DFT results

monoclinic HfO2 (P21/c), Mg on Hf's site next to S on O's site, charge +2, at a 3-fold site of O, C1 symmetry | HSE06 at r2SCAN's lattice | average distance between the defect S atom and 2 neighboring O atoms 1.581 Å